Computed values

PBEsol+D3(BJ) run on Al₂SeSCl₂ in Pm, #6 finished: B_0 = 30 GPa
DD-r2SCANH run on Li₂TlAsS₄ in I4̄2m, #121, (100) in-plane biaxial strain of +1% finished: theoretical E_g (direct) = 2.946 eV, median energy of optical excitations = 7.155 eV
MS2 run on FeB4 in Pnnm finished: N(E) within ~0.2 eV of E_F = 0.325 states/eV per atom
MACE-MPA-0+D3(BJ) (machine-learned potential) run on ZnHgSSe in P3m1, #156 finished: lowest ω_opt(Γ) (< 0 if imaginary) = 31.54 cm^-1